Computed values

r2SCAN+rVV10 run on Sc2O3 (amorphous), reaction Sc-O + H2O → Sc-OH + H-O of one molecule with one Sc-O bond, at one 2.14 Å bond picked as typical, with the attacked Sc bonded to 6 O, and the leaving O to 4 Sc at angles of 97°, 98° and 118° to the bond, at the transition state (remark: a learned potential made the glass; other bonds change too; the attacked bond doesn't fully break) finished: distance from the attacked Sc to the leaving O = 2.39 Å, distance from the attacked Sc to the molecule's O = 2.20 Å, distance from the molecule's O to the transferred H = 1.30 Å, distance from the leaving O to the transferred H = 1.09 Å